DFT results

We ran DFT (r2SCAN) on an In atom (bonded to 5 O at 2.01 to 2.35 Å) in melt-quenched amorphous InGaZnO$_{4}$ (quench rate 3 K/ps) (defect-free quenched configuration #7) (remark: such values missed their lab check, which had only other elements; a learned potential made the glass) and found that its ¹¹⁵In nuclear quadrupole coupling constant (C_Q) is -321 MHz and its η$_{Q}$ is 0.52.

When Al (space group Fm$\bar{3}$m) (relaxed [111] tensile loading at a fixed hydrostatic pressure of 4 GPa, with the pressurized crystal as the stress and strain reference) is calculated with DFT (PBEsol) (remark: not checked against measurements; in r2SCAN an instability sets in before the peak), the ideal tensile strength σ$_{ideal}$ at the first Cauchy stress maximum is 15.8 GPa and the critical engineering strain ε$_{c}$ at peak tensile stress is 35 %.

We ran BEEF-vdW on rescaled rev-vdW-DF2 geometries on P in place of one N atom in the top plane of the TiN(100) surface (optimized geometry has P off its nominal site) (remark: the same calculation in rev-vdW-DF2 missed its lab check on pure metals) and found that its substitution energy (P taken from gaseous PH3 minus 3/2 H2, N returned to gaseous NH3 minus 3/2 H2) is -0.31 eV and its seg. energy (ref. like site at depth 4.3 Å, negative favors this site) is -3.46 eV.

When cyclo[CH(SiH)CHCHCHCH] adsorbed on Ni-terminated δ-Ni2Si(100) (axes b < a < c) is calculated with rev-vdW-DF2 (remark: this method missed its lab check), the energy of formation from SiH$_{4}$(g), CH$_{4}$(g) and H$_{2}$(g) is 3.39 eV.

We ran ωB97M-V//r2SCAN+rVV10 on the reaction GeH4 → GeH3* + H* (opening one of the surface's Si-O bonds) on SiO$_{2}$ (amorphous, dried, strained exposed Si, 1.4 free OH/nm²) (A = 1.45 nm² per cell) (remark: r2SCAN+rVV10 missed its lab check on barriers; one patch of a glass that a learned potential made; the slab has a lower form) and found that its activation barrier from the adsorbed state is 0.67 eV and its saddle-point energy relative to the isolated reactants is 0.32 eV.

When the gas-phase dissociative ionization e⁻ + Ru(acac)2(CO) → Ru(acac)2 + CO⁺ + 2 e⁻ (acac: acetylacetonato) is calculated with B2GP-PLYP-D3(BJ)//ωB97X-D3(BJ) (remark: not checked against measurements), the thermochemical reaction threshold ΔE(0 K) is 16.01 eV.

We ran DFT (PBEsol) on NiAl (space group Pm-3m) (in tension along [110], other stresses relaxed) (remark: the same calculation in r2SCAN missed its lab check; in r2SCAN an instability sets in before the peak) and found that its ideal tensile strength σ$_{ideal}$ at the first Cauchy stress maximum is 26.0 GPa.

We ran r2SCAN with HSE06 band edges on a Ti interstitial in c-AsB (remark: a lower state may be missing; a charge may not be stable) and found that its most positive stable charge state is 2 e.

We ran HSE06 (partly with r2SCAN force constants) + T-matrix and Boltzmann transport on substitutional As on the Zn site in wurtzite OZn (defects of charge +1 at 1×10²⁰ cm⁻³, no scattering by free electrons or holes, mean over crystal directions) (remark: the same calculation in r2SCAN missed its lab check on dopants that give free carriers; the defect's scattering is probably a little low) and found that its relative decrease in lattice thermal conductivity κ$_{L}$ at 300 K is 52 % and its Δ(1/κ) at 300 K is 20 m K/kW.

We ran PBE0-D3(BJ) on r2SCAN+rVV10 geometries on one N2 molecule in methyl-terminated OSG (SiCOH) with Me/Si ≈ 0.67 (Si$_{27}$C$_{18}$O$_{45}$H$_{54}$ cell) (at the bottleneck of one simulation cell, centered 1.83 Å from the nearest atom of the unperturbed glass, shortest guest–host contact N···H 2.52 Å) (remark: not checked against measurements; the glass is a bond-switching model; one of the path's saddles is unconfirmed, so the barrier may be too low; the top is approximate, as no saddle converged) and found that its bottleneck energy of the easiest permeation path through the glass, relative to the permeant in vacuum is 0.27 eV and its E$_{a}$ for diffusion (highest transition state on the easiest route through the glass vs. the most stable site) is 0.51 eV.

When isopropoxodimethylaluminium adsorbed on amorphous Si3N4 with 4.3 NH2 and 4.3 NH per nm² (1.16 nm² cell, gas at 10 Pa) is calculated with transition-state theory on rev-vdW-DF2//r2SCAN+rVV10 (remark: not checked against measurements; one patch of a glass that a learned potential made; the slab has a lower form), the log10 of the fractional coverage of physisorbed or chemisorbed intact molecules in equilibrium with the gas at 250 °C, not counting reactions is -0.4.

When HF-induced Ge-H cleavage in GeH$_{2}$(GeH$_{3}$)-H (Ge cluster model, aqueous) (3 extra explicit H2O, [etchant] = 1 M, direct route, no adduct) is calculated with r2SCAN-D4/SMD//B3LYP-D4 (remark: this method missed its lab check), the reactant-complex free energy at 25 °C, referenced to the free reactants is 28.9 kJ/mol, the Gibbs free energy of activation for Ge–F bond formation, Ge–H bond cleavage and 4 H transfers at 25 °C relative to the separated reactants is 128.8 kJ/mol and the Gibbs energy ΔG of the post-reactive complex relative to the reactants at infinite separation (25 °C) is 18.6 kJ/mol.